C6H10BF4N3O2 [P21] / r2SCAN+rVV10 / electron effective mass along a: 9.4 m_e / m_e*[010]: 31 m_e
NH4HCO2 [Pc] / r2SCAN+rVV10 / electron mass in a direction 18° away from the perpendicular to the b–c plane: 1.4 m_e / electron effective mass at 18° from the c axis: 1.9 m_e / m_e*[010]: 3.7 m_e